Simulation summary

formula	space group	system	method	remark	result
Ca5Ti4O13	Cmc21	-	r²SCAN+rVV10	this method missed its lab check	theoretical band gap 2.9 eV
beta-Ga2O3	C2/m	As_Ga, at the Ga site with 6 O neighbors (average distance 2.00 Å), spin moment 1 μB in the +1 charge state and 0 μB in the 0 charge state, with the +1 charge state in a metastable structure	HSE06	one charge is never the lowest (negative U); the host also self-traps holes; such values missed their lab check	emission FWHM at 0 K for hole capture in charge state 0 0.55 eV
bare (100) face of TiN	-	surface Ti atom (bonded to 5 N, and to C of the adsorbate; 0.2 Å above the adsorbate-free surface's top heavy atom) beside the adsorbed product of the step AlMe2Cl → AlMeCl* + Me*, surface concentration Γ = 0.86 nm⁻²	RPBE ΔSCF on r²SCAN+rVV10 geometries	its lab check passed, but had no case like this; the program warned about the relaxation's electronic state; the product may have lower forms	Ti 2p3/2 core-level shift with respect to the substrate line 0.32 eV
monoclinic ZrO2	-	Hf_Zr-O_i pair, charge state +2	r2SCAN	such values missed their lab check	O 1s binding energy shift from the defect-free crystal in the initial-state approximation, for one atom 3.1 Å from the defect centre (lower value of 2 site types at this distance) 0.26 eV; initial-state O 1s core-level binding energy shift relative to the pristine crystal for an atom 3.1 Å from the defect center (higher value of 2 inequivalent site types at that distance) 0.39 eV; O 1s XPS binding energy shift from the pristine host (initial-state approximation, one atom 3.3 Å away from the defect center) 0.52 eV; O 1s XPS binding energy shift from the pristine host (initial-state approximation, one atom 3.4 Å away from the defect center) 0.39 eV; O 1s XPS binding energy shift from the pristine host (initial-state approximation, one atom 3.5 Å away from the defect center) 0.35 eV; O 1s XPS binding energy shift from the pristine host (initial-state approximation, one atom 4.0 Å away from the defect center) 0.60 eV
bare Mo(110)	-	band of the C-C stretch of CH3 bonded to C (2 modes per cell) at the reacting site after the step ZnEt2 → ZnEt* + Et*, 1.1 nm² cell	PBEsol	not checked against measurements; the product may have lower forms	out-of-plane IR intensity per cell 0.6 km/mol
chlorinated monoclinic HfO2(-111) with 2.3 terminal Cl per nm² and 6.9 bridging Cl per nm²	-	one impact of a neutral 50 eV Ar atom, incident along the normal, aimed at a point 0.1 Å from the highest Hf atom, on a line that passes 0.10 Å from Hf at the top and 1.27 Å from O 1.5 Å below the top, slab at 0 K, depths below the host's highest atom, negative above it	r²SCAN molecular dynamics	one trajectory, not a mean	net potential-energy increase ΔEp after 109.3 fs 18.14 eV; net potential-energy increase ΔEp after 442.9 fs 9.89 eV
amorphous Ta4N with one Ta atom replaced by Pt	-	sample mean, one value per site	RPBE on r²SCAN geometries	not checked against measurements; a learned potential made the glass; sites were chosen for an easy hop of the host's atom	Eb(solute–V_Ta), neighbouring pair, positive for attraction -0.05 eV; activation barrier for a jump into an adjacent vacant Ta site 1.28 eV; excess activation energy of vacancy-mediated hopping over Ta's own (hop barrier difference less vacancy binding) 0.44 eV
bare NiSi(010), in the setting Pnma, whose b is the shortest axis	-	N atom (bonded to 2 C and Hf, and to Si of the surface; one of 2 alike) of intact adsorbed Hf(NMe2)4, coverage 0.44 per nm²	r²SCAN+rVV10	the thin slab distorts; the surface is metastable, as it has a lower form; partly dissociated, with a bond stretched by over 18%	shortest N–C bond 1.47 angstrom; max. N-C bond distance 1.48 angstrom; bonded N–Hf distance 2.41 angstrom; N–Si bond length to the surface 1.84 angstrom; height relative to the topmost heavy atom of the surface before adsorption 1.9 angstrom
ordered AlSb0.75As0.25	P-43m	Pt_i, ordered alloy, elemental reference states for all atomic chemical potentials	rev-vdW-DF2 with HSE06 band edges	a lower state may be missing; not checked against measurements	defect formation enthalpy with the Fermi energy at midgap 0.82 eV; equilibrium charge state for a mid-gap Fermi level 0.00 e
interstitial Ru in amorphous TiSi2O6	-	in charge state +2, mean value across supercells	r2SCAN	a learned potential made the glass	Bader charge of Ru at the start of migration 1.30 e; total magnetic moment in the initial state of migration 1 μ_B; dNN(Ru) in the initial state of migration 1.96 angstrom; lattice strain energy of the amorphous network before the migration jump 3.15 eV
amorphous GaZnO_x (Ga/Zn = 1/2)	-	Ga atom (bonded to 5 O; 3.25 Å from the defect) at an O vacancy holding two H (charge 0; as two H on metals; the missing O was bonded to 4 Zn; nearest metals Zn at 1.6 Å, Zn at 1.8 Å, Zn at 2.3 Å, Zn at 2.6 Å and Zn at 3.4 Å)	r2SCAN	such values missed their lab check; a learned potential made the glass	nuclear quadrupole coupling constant C_Q of ⁷¹Ga 26.1 MHz; η (EFG) 0.61
bond cleavage in CoH(PF3)4* yielding Co(PF3)4* and H* on the Co/Si-terminated (100) facet of CoSi decorated with Si adatoms at 14.1 nm⁻²	-	surface cell area 1.56 nm²	r²SCAN+rVV10//rev-vdW-DF2	the same calculation in rev-vdW-DF2 missed its lab check on clean surfaces' barriers; the surface itself rearranges; the slab's lower magnetic state isn't used; the clean surface's value is doubtful	difference in gas-referenced transition-state energy between the covered and clean surfaces (covered − clean) 0.17 eV
InSb (110) surface, otherwise clean	-	reaction CH3* + H* → CH4(g) (recombinative desorption) at two bonded surface atoms (In-CH3 and Sb-H), 1.80 nm² surface cell	r²SCAN+rVV10	this method missed its lab check on barriers	energy barrier 1.31 eV; barrier for the back reaction of the adsorbed products 2.20 eV
Ni3Al	Pm-3m	S bound to the Al vacancy, S coordination: 12 Ni, incl. E_f(V_Al) vs. elemental Al, S source: H2S, H2 released	r2SCAN	not checked against measurements; run without spin, though r2SCAN would give the crystal moments	dissolution energy neglecting zero-point vibrations 2.34 eV; E_sol (with ZPE) 2.24 eV
the reaction NiCp(NO)* + O* → Ni(NO)* + cyclo[CH(O)CHCHCHCH]* on Ni(111)	-	-	harmonic transition-state theory on optB88-vdW//rev-vdW-DF2	the same calculation in rev-vdW-DF2 missed its lab check on barriers; a ligand is bound by another atom than usual; the barrier may be too low, as DFT didn't follow the whole path; only an estimate, as no saddle converged	common logarithm of the rate constant of the back reaction in s⁻¹ per site, at 300 °C and unit coverages 4.7
single-silanol-terminated (101) surface of α-cristobalite SiO2 with a hydroxyl density of 4.9 nm⁻²	-	etch step (*O)HfF3 + H2O(g) → *OH + HfF3(OH)(g) (H2O breaking the last Hf-O back bond; once the site has reacted with 2 HF; Hf in place of the reacting Si atom; the site also has a dative bond to *OH), 1.63 nm² surface cell	HSE06-D3(BJ)//r²SCAN+rVV10	not checked against measurements; the reference surface relaxed to a lower form	E_ads = E(surface + reactant) − E(surface) − E(reactant) -0.76 eV; relative energy of the separated products (separated reactants = 0) 1.43 eV; E(separated products) − E(separated reactants) at the best site found 1.32 eV
lone Ti adatom on Ti(0001) strained biaxially by +3%	-	-	PBEsol	-	shortest distance to an Ti atom at the transition state of the lowest-barrier hop 2.51 angstrom; transition-state height above the clean surface's topmost atom, for the lowest-barrier hop 1.82 angstrom; abs(ms) of the adatom from Hirshfeld partitioning, saddle point of the lowest-barrier hop 1.05 μ_B
fluorite CaF2	-	Pt_Ca	DD-RSH-CAM	this charge state isn't settled	distance between Pt and its nearest neighbor F in the 0 charge state 1.94 angstrom; off-center displacement of Pt (charge state 0) 1.23 angstrom; distance between Pt and its nearest neighbor F in the -1 charge state 2.14 angstrom; off-center displacement of Pt (charge state -1) 1.12 angstrom; distance between Pt and its nearest neighbor F in the -2 charge state 2.01 angstrom; off-center displacement of Pt (charge state -2) 1.22 angstrom
an extra Ir atom in amorphous Ta2O5	-	mean over cells' lowest sites	r²SCAN+rVV10 on r²SCAN geometries	not checked against measurements; a learned potential made the glass	E(+3/+2) - E_VBM 1.92 eV; E(+2/+1) - E_VBM 1.95 eV; E(+1/-1) - E_VBM 2.63 eV
PSG with a cation fraction P/(P + Si) of 1/9 (model Si32P4O74)	-	reaction P-O + CH3OH → P-OCH3 + H-O of one molecule with one P-O bond, at one 1.59 Å bond picked for a low transition state, with the attacked P bonded to 4 O, and the leaving O to 1 P and 1 Si at an angle of 136° to the bond, before the molecule comes	r²SCAN+rVV10	the glass is a bond-switching model	Bader atomic charge Q of the attacked phosphorus centre 3.76 e; Bader charge q(O) of the leaving atom -1.60 e
gas-phase oxidative addition Rh(hfac)(CO)2 + SiH2Cl2 -> Rh(SiH2Cl)(hfac)Cl(CO)2 (hfac = hexafluoroacetylacetonate)	-	hfac: hexafluoroacetylacetonate	ωB97M-V//ωB97X-D3(BJ)	-	κ_Eck at 100 °C for the highest-lying TS 1; κ_Eck at 200 °C for the highest-lying TS 1; κ_Eck at 300 °C for the highest-lying TS 1; κ_Eck at 400 °C for the highest-lying TS 1
Au	Fm-3m	Re on Au's site next to a vacancy of Au, in the lowest form on its migration path	PBEsol	this method missed its lab check	lowest eigenvalue of the elastic dipole tensor (positive for lattice expansion) -10.3 eV; P2, elastic dipole tensor eigenvalue with P1 ≤ P2 ≤ P3 (positive for expansion) -9.9 eV; P1 (elastic dipole principal values ordered P1 ≥ P2 ≥ P3, positive for dilatation of the crystal) -9.9 eV
the reaction Ir(hfac)(CO)2* → Ir(CO)2* + hfac* on Ir(211) precovered with 7.7 O per nm²	-	1.82 nm² cell, hfac: hexafluoroacetylacetonate	rev-vdW-DF2	this method missed its lab check on clean surfaces' barriers; it binds differently on the clean surface	difference in gas-referenced transition-state energy between the covered and clean surfaces (covered − clean) 3.48 eV
H interstitial in an amorphous In-Si mixed oxide (In:Si = 5:1 by moles of metal)	-	average of all samples	DD-PBE0	a learned potential made the glass; not checked against measurements	thermodynamic transition level (+1/-1) below EC (most favorable site per charge state, only hydride configurations at q = -1) -0.62 eV